Task: estimate the r²SCAN+rVV10 result for Hf2TaZrS8 (P3m1).
Answer: lattice constant a 3.576 Å, lattice constant c 23.53 Å, density 5.644 g/cm³ and mean distance to the nearest neighbour 2.529 Å